Bi2Sr3Se4Te2 (R-3m), on the lattice of Sr3Bi2S4Te2 by SevenNet-l3i5+D3(BJ) (machine-learned potential) -> bulk modulus 63 GPa
Zn3V (P6_3/mmc) by SevenNet-0 (machine-learned potential) -> bulk modulus 95 GPa
TaV6 (I4/mmm) by r2SCAN -> bulk modulus 193 GPa
HgCdBeTe3 (P3m1) by MACE-MPA-0 (machine-learned potential) -> bulk modulus 40 GPa
PdCa8 (Fm-3m) by LDA -> bulk modulus 26 GPa
Zr2HgAl (Cmmm) by PET-OMat-S (machine-learned potential) -> bulk modulus 102 GPa
SnNa2F6 (P-31m) by PBEsol -> bulk modulus 44 GPa
GaIr3Ge2 (P6/mmm) by PBEsol -> bulk modulus 200 GPa